the study of adsorption in HSE06+D4 (starting from r2SCAN's structures) predicts that the (001) surface of Ti4CO5 [C2/m] has a HSE06-D4 adsorption energy of OH of -2.00 eV. the study of adsorption in HSE06+D4 (starting from r2SCAN's structures) gives the (100) Mg2MnNb2O8 surface [C2/c, #15] a HSE06-D4 adsorption energy of OH of 0.35 eV. the study of adsorption in HSE06+D4 (starting from r2SCAN's structures) predicts that the (101) surface of Cu3SiS4 [I-42m] has a HSE06-D4 adsorption energy of OH of 0.39 eV, an O adsorption energy (HSE06+D4) of 0.90 eV and a HSE06+D4 adsorption energy difference ΔE_O* − ΔE_OH* of 0.50 eV. the study of adsorption in HSE06+D4 (starting from r2SCAN's structures) predicts that the (110) inverse spinel nickel ferrite surface [Imma, #74] has a HSE06-D4 adsorption energy of OH of -0.032 eV. the study of adsorption in HSE06+D4 (starting from r2SCAN's structures) predicts that the (010) surface of Cu2GeO3 [Cc] has a HSE06-D4 adsorption energy of OH of 0.59 eV. the study of adsorption in HSE06+D4 (starting from r2SCAN's structures) gives the (01-12) CeO12Rb2Te3 surface [R-3m, #166] a HSE06-D4 adsorption energy of OH of 1.741 eV. the study of adsorption in HSE06+D4 (starting from r2SCAN's structures) gives the (110) NiPdSi2 surface [Pmc2_1, #26] a HSE06-D4 adsorption energy of OH of -1.51 eV. the study of adsorption in HSE06+D4 (starting from r2SCAN's structures) gives the (210) Ni2ThZn9 surface [I4_1/amd, #141] a HSE06-D4 adsorption energy of OH of -1.80 eV, a Cl adsorption energy (HSE06+D4) of -2.52 eV and a HSE06+D4 adsorption energy difference ΔE_Cl* − ΔE_OH* of -0.71 eV. the study of adsorption in HSE06+D4 (starting from r2SCAN's structures) predicts that the (010) surface of SmNbO4 [C2/c] has a HSE06-D4 adsorption energy of OH of 2.099 eV. the study of adsorption in HSE06+D4 (starting from r2SCAN's structures) gives the (010) orthorhombic indium molybdate surface a HSE06-D4 adsorption energy of OH of 2.14 eV. the study of adsorption in HSE06+D4 (starting from r2SCAN's structures) predicts that the (110) Pt2SrZn9 surface [I4_1/amd, #141] has a HSE06-D4 adsorption energy of OH of -1.23 eV, a Cl adsorption energy (HSE06+D4) of -2.05 eV and a HSE06+D4 adsorption energy difference ΔE_Cl* − ΔE_OH* of -0.82 eV. the study of adsorption in HSE06+D4 (starting from r2SCAN's structures) predicts that the (001) surface of Zn3Mn9O16 [P-4m2] has a HSE06-D4 adsorption energy of OH of 0.89 eV. the study of adsorption in HSE06+D4 (starting from r2SCAN's structures) gives the (11-20) O6Sn3W surface [R-3, #148] (slab: large) a HSE06-D4 adsorption energy of OH of 0.28 eV.